Calculated properties

vdW-DF2 run on OH on an otherwise clean Co(0001) surface, not dissociated, surface concentration 1.19E14 cm-2 finished: shortest interfacial O-Co bond, adsorbate O to substrate Co = 2.05 Å